reaction RuCl2(CO)3(g) + O3(g) → Ru(s) + 3 CO2(g) + Cl2(g) by rev-vdW-DF2 (remark: this method missed its lab check, putting depositions too far uphill) -> electronic energy change of the reaction, ΔE -6.95 eV, reaction free energy at 200 °C with each gas at 1 bar -7.87 eV, reaction free energy at 300 °C with each gas at 1 bar -8.07 eV, reaction free energy at 400 °C with each gas at 1 bar -8.26 eV
reaction MoOCl4(g) + 3 H2(g) → Mo(s) + 4 HCl(g) + H2O(g) by rev-vdW-DF2 (remark: this method missed its lab check, putting depositions too far uphill) -> electronic energy change of the reaction, ΔE 0.80 eV, reaction free energy at 200 °C with each gas at 1 bar 0.15 eV, reaction free energy at 300 °C with each gas at 1 bar -0.02 eV, reaction free energy at 400 °C with each gas at 1 bar -0.19 eV